- Pt2B [P63/mmc, #194], r2SCAN lattice parameters and atomic positions: r²SCAN with spin–orbit coupling + Boltzmann transport with a constant mean free path (remark: the same calculation in r2SCAN missed its lab check; the lattice has imaginary phonons at 295 K in one or more functionals) 295 K Hall concentration (unsigned, from the mean Hall coefficient) 4.69 ×10²² cm⁻³, Hall mobility μH at 295 K per nanometer of mean free path 1.40 cm2/V·s
- FeSi-type CoSi, r2SCAN lattice parameters and atomic positions: r²SCAN + Boltzmann transport with a constant mean free path (remark: this method missed its lab check; may not be converged; the bands' parts of the mean Hall coefficient nearly cancel, so unequal scattering could change even its sign) 295 K Hall concentration (unsigned, from the mean Hall coefficient) 0.361 ×10²² cm⁻³, Hall mobility μH at 295 K per nanometer of mean free path 1.52 cm2/V·s
- Lu4PdGa12 [Im-3m, #229], r2SCAN lattice parameters and atomic positions: HSE06 + Boltzmann transport with a constant mean free path (remark: the same calculation in r2SCAN missed its lab check) 295 K Hall concentration (unsigned, from the mean Hall coefficient) 4.95 ×10²² cm⁻³, Hall mobility μH at 295 K per nanometer of mean free path 0.428 cm2/V·s
- CsCl-type ScCd, r2SCAN lattice parameters and atomic positions: PBEsol + Boltzmann transport with a constant mean free path (remark: the same calculation in r2SCAN missed its lab check) 295 K Hall concentration (unsigned, from the mean Hall coefficient) 4.60 ×10²² cm⁻³, Hall mobility μH at 295 K per nanometer of mean free path 1.18 cm2/V·s